Calculated properties

With the Bethe-Salpeter equation (on r²SCAN's bands), we obtain for VNaRb2O4 in P21/m (gap: HSE06) an Eb^BSE (lowest singlet exciton) of 3.036 eV, a splitting between the lowest singlet and the lowest bright exciton of 334 meV, a total oscillator strength of the first bright excitonic transition of 0.19 per nm³, an oscillator strength of the first bright exciton along its strongest polarization direction of 0.6 per nm³ and an E(S1) − E(T1) of 347.7 meV.
Calculations on TlCd2BaSb3 in Imm2 (gap: HSE06) with the Bethe-Salpeter equation (on r²SCAN's bands) yield an Eb^BSE (lowest singlet exciton) of 0.036 eV.